Relaxed structures from a DFT study of Mo on Ta's site at the 1/2⟨111⟩ screw dislocation in Ta (Im-3m)

They can include metastable forms and reference structures, such as a clean host or a free molecule. Learned potentials proposed many of the starting structures, and made any amorphous part.

The defect in the dipole's cell (MoTa404), relaxed in PBEsol with the first 222 atoms held:
405
Lattice="20.1175 -20.9409 1.3583 20.1175 20.9409 -1.3583 0 0 8.5265" pbc="T T T"
Ta 11.43 10.471 -0.601
Ta 15.443 8.143 -0.408
Ta 23.479 8.151 -0.363
Ta 23.48 12.792 -0.355
Ta 19.458 5.823 -0.274
Ta 19.456 10.471 -0.34
Ta 19.476 1.164 -0.065
Ta 6.075 5.815 -0.018
Ta 15.485 -1.178 0.117
Ta 10.098 3.543 0.249
Ta 4.705 -1.177 0.336
Ta 10.095 8.146 0.263
Ta 11.452 -3.509 0.509
Ta 14.115 5.815 0.529
Ta 14.104 10.471 0.475
Ta 26.17 12.791 0.496
Ta 11.443 -8.153 0.598
Ta 18.118 8.146 0.607
Ta 22.138 10.472 0.596
Ta 8.746 1.156 0.714
Ta 4.737 3.485 0.741
Ta 22.137 5.828 0.661
Ta 22.138 15.115 0.682
Ta 18.129 3.491 0.756
Ta 7.401 -5.836 0.891
Ta 14.124 1.143 0.868
Ta 18.154 -1.172 1.024
Ta 22.176 -3.49 1.143
Ta 8.749 5.826 1.104
Ta 18.168 -5.827 1.238
Ta 3.366 -3.504 1.169
Ta 7.351 -1.213 1.179
Ta 22.187 -12.796 1.279
Ta 22.187 -8.145 1.292
Ta 14.141 -3.52 1.258
Ta 26.201 -10.47 1.424
Ta 14.135 -8.151 1.41
Ta 12.771 8.145 1.365
Ta 12.771 3.489 1.484
Ta 16.779 10.472 1.513
Ta 24.824 10.471 1.48
Ta 10.095 -5.832 1.634
Ta 10.096 -1.192 1.639
Ta 16.785 5.818 1.579
Ta 20.797 8.15 1.568
Ta 20.796 12.794 1.581
Ta 24.825 15.109 1.56
Ta 20.803 3.499 1.711
Ta 16.803 1.158 1.829
Ta 7.421 3.49 1.853
Ta 6.049 -3.521 2.023
Ta 20.829 -1.164 1.964
Ta 16.823 -3.507 2.117
Ta 12.84 -1.213 2.105
Ta 20.849 -10.471 2.239
Ta 20.847 -5.822 2.173
Ta 11.442 5.825 2.249
Ta 11.43 10.471 2.241
Ta 24.862 -12.799 2.291
Ta 16.826 -8.151 2.261
Ta 24.862 -8.143 2.306
Ta 12.789 -5.837 2.379
Ta 6.066 1.143 2.444
Ta 15.443 8.143 2.435
Ta 28.875 -10.47 2.5
Ta 23.479 8.151 2.48
Ta 19.456 10.471 2.502
Ta 23.48 12.792 2.488
Ta 11.444 1.152 2.59
Ta 15.453 3.483 2.594
Ta 19.458 5.823 2.568
Ta 8.746 -8.153 2.663
Ta 8.739 -3.509 2.764
Ta 19.476 1.164 2.777
Ta 6.075 5.815 2.825
Ta 19.502 -3.498 3.03
Ta 15.485 -1.178 2.959
Ta 23.519 -15.124 3.134
Ta 10.098 3.543 3.091
Ta 10.095 8.146 3.105
Ta 23.526 -10.471 3.228
Ta 19.508 -8.149 3.173
Ta 15.482 -5.833 3.197
Ta 23.52 -5.817 3.162
Ta 4.705 -1.177 3.178
Ta 14.104 10.471 3.317
Ta 26.17 12.791 3.339
Ta 27.534 -12.796 3.361
Ta 11.443 -8.153 3.44
Ta 11.452 -3.509 3.352
Ta 14.115 5.815 3.371
Ta 18.118 8.146 3.449
Ta 22.138 10.472 3.438
Ta 22.137 5.828 3.503
Ta 22.138 15.115 3.524
Ta 8.746 1.156 3.556
Ta 4.737 3.485 3.583
Ta 18.129 3.491 3.598
Ta 7.401 -5.836 3.733
Ta 14.124 1.143 3.71
Ta 18.154 -1.172 3.866
Ta 8.749 5.826 3.946
Ta 3.366 -3.504 4.011
Ta 22.176 -3.49 3.985
Ta 7.351 -1.213 4.021
Ta 22.187 -12.796 4.121
Ta 22.187 -8.145 4.134
Ta 18.168 -5.827 4.08
Ta 14.141 -3.52 4.1
Ta 12.771 8.145 4.207
Ta 26.201 -10.47 4.266
Ta 14.135 -8.151 4.252
Ta 12.771 3.489 4.326
Ta 24.824 10.471 4.322
Ta 16.785 5.818 4.422
Ta 20.797 8.15 4.41
Ta 16.779 10.472 4.355
Ta 20.796 12.794 4.423
Ta 24.825 15.109 4.402
Ta 10.095 -5.832 4.476
Ta 10.096 -1.192 4.481
Ta 20.803 3.499 4.553
Ta 16.803 1.158 4.671
Ta 7.421 3.49 4.695
Ta 20.829 -1.164 4.806
Ta 6.049 -3.521 4.865
Ta 12.84 -1.213 4.947
Ta 20.846 -5.822 5.015
Ta 16.823 -3.507 4.959
Ta 24.862 -12.799 5.134
Ta 20.849 -10.471 5.081
Ta 16.826 -8.151 5.103
Ta 24.862 -8.143 5.149
Ta 11.441 5.825 5.091
Ta 11.43 10.471 5.083
Ta 12.789 -5.837 5.221
Ta 28.875 -10.47 5.342
Ta 6.066 1.143 5.286
Ta 15.443 8.143 5.277
Ta 23.479 8.151 5.322
Ta 19.456 10.471 5.344
Ta 23.48 12.792 5.33
Ta 11.444 1.152 5.432
Ta 15.453 3.483 5.436
Ta 19.458 5.823 5.41
Ta 8.746 -8.153 5.505
Ta 8.739 -3.509 5.606
Ta 19.476 1.164 5.619
Ta 6.075 5.815 5.667
Ta 15.485 -1.178 5.801
Ta 19.502 -3.498 5.872
Ta 10.098 3.543 5.934
Ta 10.094 8.146 5.947
Ta 23.519 -15.124 5.976
Ta 19.508 -8.149 6.015
Ta 15.482 -5.833 6.039
Ta 23.52 -5.817 6.004
Ta 4.705 -1.177 6.02
Ta 23.526 -10.471 6.07
Ta 27.534 -12.796 6.204
Ta 11.452 -3.509 6.194
Ta 14.115 5.815 6.213
Ta 14.104 10.471 6.159
Ta 26.17 12.791 6.181
Ta 11.443 -8.153 6.282
Ta 22.137 5.828 6.345
Ta 18.118 8.146 6.291
Ta 22.138 10.472 6.28
Ta 8.746 1.156 6.398
Ta 4.736 3.485 6.425
Ta 18.129 3.491 6.441
Ta 22.138 15.115 6.365
Ta 7.401 -5.836 6.575
Ta 14.124 1.143 6.553
Ta 18.154 -1.172 6.708
Ta 22.176 -3.49 6.827
Ta 8.749 5.826 6.788
Ta 18.168 -5.827 6.922
Ta 3.366 -3.504 6.854
Ta 14.141 -3.52 6.942
Ta 7.351 -1.213 6.863
Ta 22.187 -12.796 6.963
Ta 22.187 -8.145 6.976
Ta 12.771 8.145 7.049
Ta 26.201 -10.47 7.108
Ta 14.135 -8.151 7.094
Ta 12.771 3.489 7.168
Ta 16.779 10.472 7.197
Ta 24.824 10.471 7.163
Ta 24.825 15.109 7.244
Ta 10.095 -5.832 7.318
Ta 10.096 -1.192 7.323
Ta 16.785 5.818 7.263
Ta 20.797 8.15 7.252
Ta 20.796 12.794 7.264
Ta 20.803 3.499 7.395
Ta 16.803 1.158 7.513
Ta 7.421 3.49 7.536
Ta 20.829 -1.164 7.649
Ta 6.049 -3.521 7.707
Ta 16.823 -3.507 7.802
Ta 12.839 -1.213 7.789
Ta 20.849 -10.471 7.924
Ta 16.826 -8.151 7.946
Ta 20.847 -5.822 7.858
Ta 11.442 5.825 7.933
Ta 24.862 -12.799 7.976
Ta 24.862 -8.143 7.991
Ta 12.789 -5.837 8.063
Ta 6.066 1.143 8.128
Ta 28.875 -10.47 8.185
Ta 8.746 -8.153 8.347
Ta 11.444 1.152 8.274
Ta 15.453 3.483 8.277
Ta 8.739 -3.509 8.448
Ta 19.502 -3.498 8.715
Ta 23.519 -15.124 8.819
Ta 23.52 -5.817 8.846
Ta 23.526 -10.471 8.913
Ta 19.508 -8.149 8.858
Ta 15.482 -5.833 8.882
Ta 27.534 -12.796 9.046
Ta 20.804 17.444 -1.094
Ta 27.517 10.471 -0.532
Ta 15.442 12.8 -0.39
Ta 23.485 3.506 -0.219
Ta 19.46 15.121 -0.246
Ta 34.22 3.478 -0.111
Ta 19.473 19.781 -0.007
Ta 30.283 1.213 0.199
Ta 30.208 5.838 0.251
Ta 27.541 -3.483 0.414
Ta 36.914 -1.157 0.415
Ta 27.535 -8.142 0.534
Ta 26.171 8.15 0.486
Ta 26.17 3.517 0.637
Ta 18.118 12.797 0.621
Mo 32.954 1.214 0.719
Ta 31.556 -5.819 0.799
Ta 18.129 17.452 0.803
Ta 22.153 1.172 0.875
Ta 26.19 -1.14 1.032
Ta 32.903 5.831 1.001
Ta 18.16 -15.119 1.217
Ta 35.572 -3.487 1.172
Ta 31.612 -1.102 1.244
Ta 18.167 -10.472 1.304
Ta 28.864 8.155 1.295
Ta 14.136 -12.793 1.399
Ta 26.194 -5.812 1.369
Ta 28.868 3.504 1.367
Ta 12.77 12.798 1.381
Ta 3.384 1.16 1.488
Ta 35.544 1.168 1.547
Ta 24.825 5.832 1.541
Ta 10.095 -10.47 1.626
Ta 30.212 -8.142 1.637
Ta 30.22 -3.525 1.641
Ta 16.787 15.123 1.612
Ta 20.803 17.444 1.748
Ta 24.823 1.177 1.781
Ta 20.826 -19.777 1.909
Ta 34.23 -5.814 1.924
Ta 31.587 3.498 1.939
Ta 16.806 -17.445 2.087
Ta 20.842 -15.122 2.147
Ta 24.858 -3.481 2.147
Ta 31.56 8.153 2.072
Ta 28.874 -1.146 2.15
Ta 16.823 -12.794 2.253
Ta 2.034 -1.17 2.282
Ta 34.261 -1.165 2.335
Ta 27.516 10.471 2.31
Ta 12.79 -10.471 2.428
Ta 27.519 5.835 2.354
Ta 28.867 -5.818 2.492
Ta 38.258 1.173 2.455
Ta 15.443 12.799 2.452
Ta 27.464 1.212 2.644
Ta 23.483 3.507 2.622
Ta 19.461 15.12 2.597
Ta 34.258 3.528 2.73
Ta 19.475 19.78 2.834
Ta 32.882 -3.485 2.908
Ta 23.504 -1.158 2.913
Ta 19.494 -17.446 2.993
Ta 30.222 1.193 3.051
Ta 30.213 5.828 3.088
Ta 15.479 -15.112 3.177
Ta 19.507 -12.796 3.16
Ta 15.481 -10.472 3.26
Ta 27.538 -3.485 3.253
Ta 36.921 -1.156 3.259
Ta 26.171 8.151 3.328
Ta 27.535 -8.142 3.376
Ta 32.95 1.201 3.516
Ta 26.166 3.52 3.48
Ta 18.118 12.797 3.463
Ta 31.556 -5.825 3.64
Ta 18.132 17.452 3.646
Ta 22.152 1.172 3.718
Ta 32.902 5.835 3.843
Ta 22.173 -17.451 3.944
Ta 26.183 -1.144 3.874
Ta 35.572 -3.487 4.02
Ta 18.162 -15.118 4.06
Ta 18.167 -10.473 4.146
Ta 31.565 -1.14 4.078
Ta 28.864 8.153 4.138
Ta 14.136 -12.794 4.242
Ta 26.192 -5.814 4.211
Ta 28.856 3.508 4.213
Ta 12.771 12.798 4.224
Ta 3.384 1.16 4.33
Ta 35.588 1.175 4.397
Ta 24.824 5.832 4.383
Ta 10.094 -10.47 4.468
Ta 30.21 -8.145 4.479
Ta 30.209 -3.542 4.486
Ta 16.785 15.127 4.453
Ta 24.822 1.178 4.624
Ta 20.803 17.444 4.591
Ta 20.825 -19.777 4.75
Ta 34.229 -5.816 4.764
Ta 31.57 3.503 4.787
Ta 16.818 -17.441 4.93
Ta 31.561 8.156 4.912
Ta 20.843 -15.121 4.988
Ta 24.854 -3.482 4.989
Ta 28.859 -1.153 4.995
Ta 16.826 -12.792 5.097
Ta 2.035 -1.171 5.124
Ta 34.236 -1.136 5.169
Ta 27.515 5.837 5.198
Ta 27.517 10.471 5.152
Ta 12.789 -10.472 5.27
Ta 28.863 -5.823 5.334
Ta 38.267 1.173 5.301
Ta 15.443 12.8 5.295
Ta 19.46 15.121 5.439
Ta 27.467 1.214 5.486
Ta 23.481 3.507 5.466
Ta 34.248 3.512 5.566
Ta 32.884 -3.487 5.749
Ta 19.473 19.781 5.677
Ta 19.5 -17.443 5.835
Ta 23.504 -1.157 5.756
Ta 30.226 1.191 5.891
Ta 30.209 5.837 5.93
Ta 15.479 -15.112 6.023
Ta 19.509 -12.794 6.003
Ta 15.481 -10.471 6.103
Ta 27.534 -3.487 6.098
Ta 36.917 -1.159 6.1
Ta 27.534 -8.143 6.218
Ta 26.17 8.152 6.17
Ta 26.164 3.52 6.322
Ta 18.118 12.797 6.305
Ta 32.941 1.217 6.449
Ta 31.556 -5.824 6.482
Ta 18.129 17.452 6.486
Ta 22.153 1.172 6.56
Ta 26.187 -1.141 6.719
Ta 32.906 5.837 6.684
Ta 22.174 -17.45 6.786
Ta 18.165 -15.115 6.902
Ta 35.566 -3.479 6.861
Ta 31.564 -1.145 6.917
Ta 18.167 -10.473 6.988
Ta 28.862 8.157 6.979
Ta 14.136 -12.792 7.085
Ta 26.191 -5.813 7.054
Ta 28.856 3.506 7.054
Ta 12.771 12.799 7.066
Ta 3.384 1.16 7.173
Ta 35.606 1.176 7.234
Ta 24.824 5.832 7.226
Ta 10.095 -10.468 7.31
Ta 30.211 -8.144 7.322
Ta 30.207 -3.543 7.327
Ta 16.786 15.126 7.296
Ta 24.828 1.178 7.467
Ta 20.829 -19.776 7.592
Ta 34.23 -5.811 7.608
Ta 31.557 3.54 7.622
Ta 16.816 -17.436 7.771
Ta 20.843 -15.121 7.832
Ta 24.857 -3.48 7.832
Ta 28.874 -1.144 7.84
Ta 31.56 8.153 7.755
Ta 16.823 -12.795 7.938
Ta 2.033 -1.171 7.967
Ta 34.24 -1.119 8.018
Ta 27.517 5.837 8.039
Ta 12.79 -10.472 8.113
Ta 38.267 1.173 8.147
Ta 28.864 -5.822 8.178
Ta 27.488 1.215 8.33
Ta 32.886 -3.474 8.594
Ta 23.506 -1.157 8.597
Ta 19.495 -17.444 8.678
Ta 19.507 -12.795 8.845
Ta 15.475 -15.119 8.868
Ta 15.482 -10.472 8.945
Ta 22.172 -17.451 9.628

The defect in the dipole's cell (MoTa404), relaxed in PBEsol with the first 222 atoms held:
405
Lattice="20.1175 -20.9409 1.3583 20.1175 20.9409 -1.3583 0 0 8.5265" pbc="T T T"
Ta 20.804 17.443 -1.094
Ta 11.43 10.471 -0.601
Ta 15.443 8.143 -0.408
Ta 23.48 12.792 -0.355
Ta 19.458 5.823 -0.274
Ta 19.456 10.471 -0.34
Ta 19.46 15.12 -0.248
Ta 6.075 5.815 -0.018
Ta 15.485 -1.178 0.117
Ta 10.098 3.543 0.249
Ta 4.705 -1.177 0.336
Ta 10.095 8.146 0.263
Ta 11.452 -3.509 0.509
Ta 14.115 5.815 0.529
Ta 14.104 10.471 0.475
Ta 26.17 12.791 0.496
Ta 11.443 -8.153 0.598
Ta 18.118 8.146 0.607
Ta 22.138 10.472 0.596
Ta 18.118 12.797 0.62
Ta 8.746 1.156 0.714
Ta 4.737 3.485 0.741
Ta 22.138 15.115 0.682
Ta 18.129 3.491 0.756
Ta 7.401 -5.836 0.891
Ta 14.124 1.143 0.868
Ta 18.154 -1.172 1.024
Ta 8.749 5.826 1.104
Ta 18.168 -5.827 1.238
Ta 3.366 -3.504 1.169
Ta 7.351 -1.213 1.179
Ta 22.187 -12.796 1.279
Ta 18.167 -10.471 1.303
Ta 22.187 -8.145 1.292
Ta 14.141 -3.52 1.258
Ta 26.201 -10.47 1.424
Ta 14.135 -8.151 1.41
Ta 12.771 8.145 1.365
Ta 3.385 1.16 1.489
Ta 12.771 3.489 1.484
Ta 16.779 10.472 1.513
Ta 10.095 -5.832 1.634
Ta 10.096 -1.192 1.639
Ta 16.785 5.818 1.579
Ta 20.797 8.15 1.568
Ta 20.796 12.794 1.581
Ta 24.825 15.109 1.56
Ta 20.804 17.443 1.748
Ta 16.803 1.158 1.829
Ta 7.421 3.49 1.853
Ta 6.049 -3.521 2.023
Ta 20.845 -15.119 2.147
Ta 16.823 -3.507 2.117
Ta 12.84 -1.213 2.105
Ta 20.849 -10.471 2.239
Ta 20.847 -5.822 2.173
Ta 11.442 5.825 2.249
Ta 11.43 10.471 2.241
Ta 24.862 -12.799 2.291
Ta 16.826 -8.151 2.261
Ta 2.035 -1.172 2.281
Ta 12.789 -5.837 2.379
Ta 6.066 1.143 2.444
Ta 15.443 8.143 2.435
Ta 28.875 -10.47 2.5
Ta 19.456 10.471 2.502
Ta 23.48 12.792 2.488
Ta 11.444 1.152 2.59
Ta 15.453 3.483 2.594
Ta 19.458 5.823 2.568
Ta 19.46 15.12 2.594
Ta 8.746 -8.153 2.663
Ta 8.739 -3.509 2.764
Ta 6.075 5.815 2.825
Ta 19.502 -3.498 3.03
Ta 15.485 -1.178 2.959
Ta 23.519 -15.124 3.134
Ta 10.098 3.543 3.091
Ta 10.095 8.146 3.105
Ta 19.509 -12.793 3.16
Ta 23.526 -10.471 3.228
Ta 19.508 -8.149 3.173
Ta 15.482 -5.833 3.197
Ta 4.705 -1.177 3.178
Ta 14.104 10.471 3.317
Ta 26.17 12.791 3.339
Ta 27.534 -12.796 3.361
Ta 11.443 -8.153 3.44
Ta 11.452 -3.509 3.352
Ta 14.115 5.815 3.371
Ta 18.118 8.146 3.449
Ta 22.138 10.472 3.438
Ta 18.118 12.796 3.462
Ta 22.138 15.115 3.524
Ta 8.746 1.156 3.556
Ta 4.737 3.485 3.583
Ta 18.129 3.491 3.598
Ta 7.401 -5.836 3.733
Ta 14.124 1.143 3.71
Ta 22.175 -17.45 3.944
Ta 18.154 -1.172 3.866
Ta 8.749 5.826 3.946
Ta 3.366 -3.504 4.011
Ta 7.351 -1.213 4.021
Ta 22.187 -12.796 4.121
Ta 18.167 -10.471 4.145
Ta 22.187 -8.145 4.134
Ta 18.168 -5.827 4.08
Ta 14.141 -3.52 4.1
Ta 12.771 8.145 4.207
Ta 26.201 -10.47 4.266
Ta 14.135 -8.151 4.252
Ta 3.385 1.16 4.331
Ta 12.771 3.489 4.326
Ta 16.785 5.818 4.422
Ta 20.797 8.15 4.41
Ta 16.779 10.472 4.355
Ta 20.796 12.794 4.423
Ta 24.825 15.109 4.402
Ta 10.095 -5.832 4.476
Ta 10.096 -1.192 4.481
Ta 20.804 17.443 4.59
Ta 16.803 1.158 4.671
Ta 7.421 3.49 4.695
Ta 6.049 -3.521 4.865
Ta 12.84 -1.213 4.947
Ta 20.845 -15.119 4.989
Ta 20.846 -5.822 5.015
Ta 16.823 -3.507 4.959
Ta 24.862 -12.799 5.134
Ta 20.849 -10.471 5.081
Ta 16.826 -8.151 5.103
Ta 2.035 -1.172 5.123
Ta 11.441 5.825 5.091
Ta 11.43 10.471 5.083
Ta 12.789 -5.837 5.221
Ta 28.875 -10.47 5.342
Ta 6.066 1.143 5.286
Ta 15.443 8.143 5.277
Ta 19.456 10.471 5.344
Ta 23.48 12.792 5.33
Ta 11.444 1.152 5.432
Ta 15.453 3.483 5.436
Ta 19.458 5.823 5.41
Ta 19.46 15.12 5.436
Ta 8.746 -8.153 5.505
Ta 8.739 -3.509 5.606
Ta 6.075 5.815 5.667
Ta 15.485 -1.178 5.801
Ta 19.502 -3.498 5.872
Ta 10.098 3.543 5.934
Ta 10.094 8.146 5.947
Ta 23.519 -15.124 5.976
Ta 19.509 -12.793 6.002
Ta 19.508 -8.149 6.015
Ta 15.482 -5.833 6.039
Ta 4.705 -1.177 6.02
Ta 23.526 -10.471 6.07
Ta 27.534 -12.796 6.204
Ta 11.452 -3.509 6.194
Ta 14.115 5.815 6.213
Ta 14.104 10.471 6.159
Ta 26.17 12.791 6.181
Ta 11.443 -8.153 6.282
Ta 18.118 8.146 6.291
Ta 22.138 10.472 6.28
Ta 18.118 12.796 6.304
Ta 8.746 1.156 6.398
Ta 4.736 3.485 6.425
Ta 18.129 3.491 6.441
Ta 22.138 15.115 6.365
Ta 7.401 -5.836 6.575
Ta 14.124 1.143 6.553
Ta 18.154 -1.172 6.708
Ta 22.175 -17.45 6.786
Ta 8.749 5.826 6.788
Ta 18.168 -5.827 6.922
Ta 3.366 -3.504 6.854
Ta 14.141 -3.52 6.942
Ta 7.351 -1.213 6.863
Ta 22.187 -12.796 6.963
Ta 18.167 -10.471 6.987
Ta 22.187 -8.145 6.976
Ta 12.771 8.145 7.049
Ta 26.201 -10.47 7.108
Ta 14.135 -8.151 7.094
Ta 3.385 1.16 7.173
Ta 12.771 3.489 7.168
Ta 16.779 10.472 7.197
Ta 24.825 15.109 7.244
Ta 10.095 -5.832 7.318
Ta 10.096 -1.192 7.323
Ta 16.785 5.818 7.263
Ta 20.797 8.15 7.252
Ta 20.796 12.794 7.264
Ta 16.803 1.158 7.513
Ta 7.421 3.49 7.536
Ta 6.049 -3.521 7.707
Ta 20.845 -15.119 7.831
Ta 16.823 -3.507 7.802
Ta 12.839 -1.213 7.789
Ta 20.849 -10.471 7.924
Ta 16.826 -8.151 7.946
Ta 20.847 -5.822 7.858
Ta 11.442 5.825 7.933
Ta 24.862 -12.799 7.976
Ta 2.035 -1.172 7.965
Ta 12.789 -5.837 8.063
Ta 6.066 1.143 8.128
Ta 28.875 -10.47 8.185
Ta 8.746 -8.153 8.347
Ta 11.444 1.152 8.274
Ta 15.453 3.483 8.277
Ta 8.739 -3.509 8.448
Ta 19.502 -3.498 8.715
Ta 23.519 -15.124 8.819
Ta 19.508 -12.793 8.845
Ta 23.526 -10.471 8.913
Ta 19.508 -8.149 8.858
Ta 15.482 -5.833 8.882
Ta 27.534 -12.796 9.046
Ta 22.175 -17.45 9.629
Ta 27.517 10.471 -0.532
Ta 23.481 8.149 -0.364
Ta 15.443 12.8 -0.393
Ta 23.488 3.505 -0.221
Ta 19.478 1.165 -0.065
Ta 34.24 3.512 -0.115
Ta 19.475 19.779 -0.009
Mo 30.208 1.202 0.263
Ta 30.21 5.83 0.265
Ta 27.536 -3.488 0.414
Ta 36.913 -1.156 0.411
Ta 27.535 -8.143 0.534
Ta 26.171 8.151 0.486
Ta 26.182 3.512 0.631
Ta 32.895 1.215 0.729
Ta 22.14 5.826 0.66
Ta 31.557 -5.824 0.796
Ta 18.128 17.454 0.797
Ta 22.157 1.173 0.873
Ta 26.194 -1.138 1.026
Ta 32.904 5.837 1.014
Ta 22.178 -3.488 1.143
Ta 18.164 -15.116 1.218
Ta 35.566 -3.482 1.159
Ta 31.546 -1.161 1.17
Ta 28.862 8.154 1.3
Ta 14.134 -12.791 1.405
Ta 26.191 -5.814 1.369
Ta 28.877 3.499 1.369
Ta 12.771 12.797 1.379
Ta 24.828 5.83 1.539
Ta 24.825 10.471 1.479
Ta 10.094 -10.47 1.628
Ta 30.211 -8.145 1.636
Ta 30.207 -3.539 1.65
Ta 35.587 1.181 1.561
Ta 16.787 15.126 1.607
Ta 20.806 3.499 1.71
Ta 24.828 1.179 1.777
Ta 20.828 -19.777 1.908
Ta 34.231 -5.814 1.916
Ta 20.832 -1.163 1.964
Ta 31.568 3.526 1.996
Ta 16.817 -17.439 2.09
Ta 24.856 -3.481 2.147
Ta 31.56 8.153 2.081
Ta 28.856 -1.154 2.158
Ta 16.824 -12.793 2.255
Ta 24.862 -8.142 2.307
Ta 34.231 -1.137 2.297
Ta 27.516 10.471 2.31
Ta 12.789 -10.471 2.431
Ta 27.522 5.83 2.352
Ta 15.443 12.8 2.449
Ta 28.864 -5.824 2.492
Ta 38.267 1.173 2.461
Ta 23.481 8.15 2.478
Ta 27.471 1.217 2.627
Ta 23.487 3.506 2.621
Ta 34.253 3.518 2.724
Ta 19.478 1.164 2.776
Ta 19.475 19.778 2.833
Ta 32.883 -3.487 2.889
Ta 23.507 -1.155 2.911
Ta 19.499 -17.443 2.994
Ta 30.225 1.197 3.051
Ta 30.21 5.834 3.11
Ta 15.479 -15.111 3.184
Ta 23.52 -5.816 3.162
Ta 15.481 -10.471 3.262
Ta 27.535 -3.487 3.258
Ta 36.916 -1.155 3.251
Ta 26.172 8.149 3.328
Ta 27.534 -8.143 3.377
Ta 26.171 3.521 3.476
Ta 22.139 5.827 3.501
Ta 31.557 -5.823 3.637
Ta 32.953 1.215 3.571
Ta 18.129 17.452 3.64
Ta 22.152 1.174 3.717
Ta 26.187 -1.14 3.87
Ta 32.904 5.835 3.859
Ta 22.177 -3.489 3.984
Ta 35.57 -3.482 4.001
Ta 31.55 -1.15 4.015
Ta 18.166 -15.115 4.06
Ta 28.863 8.155 4.14
Ta 14.136 -12.79 4.248
Ta 26.191 -5.812 4.212
Ta 28.862 3.505 4.214
Ta 12.771 12.798 4.221
Ta 24.825 10.47 4.321
Ta 35.598 1.18 4.408
Ta 24.824 5.833 4.382
Ta 16.787 15.126 4.449
Ta 10.094 -10.47 4.47
Ta 30.211 -8.144 4.478
Ta 30.208 -3.54 4.492
Ta 24.824 1.181 4.621
Ta 20.804 3.499 4.553
Ta 20.828 -19.777 4.75
Ta 34.231 -5.813 4.759
Ta 20.83 -1.163 4.806
Ta 31.559 3.504 4.837
Ta 16.821 -17.436 4.932
Ta 31.56 8.155 4.923
Ta 24.853 -3.48 4.989
Ta 28.871 -1.145 5.003
Ta 16.825 -12.791 5.097
Ta 24.863 -8.142 5.149
Ta 34.235 -1.141 5.141
Ta 27.518 5.836 5.195
Ta 27.516 10.472 5.152
Ta 12.79 -10.47 5.273
Ta 28.864 -5.823 5.335
Ta 38.27 1.173 5.303
Ta 23.48 8.151 5.32
Ta 15.443 12.8 5.291
Ta 27.469 1.215 5.469
Ta 23.483 3.507 5.463
Ta 19.478 1.164 5.619
Ta 34.252 3.521 5.567
Ta 32.885 -3.489 5.729
Ta 19.474 19.779 5.675
Ta 19.501 -17.442 5.836
Ta 23.507 -1.154 5.755
Ta 30.211 5.834 5.947
Ta 15.481 -15.108 6.026
Ta 23.52 -5.816 6.004
Ta 30.195 1.197 5.995
Ta 15.481 -10.471 6.105
Ta 27.537 -3.485 6.098
Ta 36.916 -1.157 6.095
Ta 27.535 -8.144 6.219
Ta 26.17 8.152 6.17
Ta 26.169 3.517 6.319
Ta 22.139 5.827 6.344
Ta 32.951 1.216 6.412
Ta 31.557 -5.824 6.479
Ta 18.129 17.453 6.481
Ta 22.155 1.174 6.558
Ta 26.19 -1.137 6.715
Ta 32.9 5.829 6.702
Ta 22.179 -3.487 6.827
Ta 35.567 -3.483 6.843
Ta 18.165 -15.115 6.904
Ta 31.564 -1.16 6.861
Ta 28.863 8.153 6.983
Ta 14.134 -12.792 7.09
Ta 26.192 -5.814 7.054
Ta 28.852 3.526 7.055
Ta 12.771 12.797 7.063
Ta 24.825 5.831 7.224
Ta 24.825 10.47 7.163
Ta 10.094 -10.47 7.313
Ta 30.211 -8.145 7.32
Ta 30.211 -3.54 7.335
Ta 35.594 1.177 7.252
Ta 16.786 15.126 7.291
Ta 20.805 3.499 7.395
Ta 24.835 1.181 7.467
Ta 20.828 -19.777 7.593
Ta 34.232 -5.815 7.602
Ta 20.831 -1.162 7.648
Ta 31.542 3.496 7.682
Ta 16.817 -17.437 7.775
Ta 24.856 -3.48 7.831
Ta 28.875 -1.156 7.846
Ta 31.56 8.153 7.764
Ta 16.824 -12.792 7.939
Ta 24.862 -8.142 7.991
Ta 34.228 -1.14 7.985
Ta 27.517 5.838 8.04
Ta 12.789 -10.471 8.115
Ta 38.265 1.172 8.146
Ta 28.865 -5.823 8.176
Ta 27.525 1.214 8.311
Ta 32.884 -3.49 8.574
Ta 23.51 -1.154 8.595
Ta 19.499 -17.443 8.679
Ta 23.521 -5.816 8.846
Ta 15.477 -15.111 8.869
Ta 15.481 -10.471 8.947
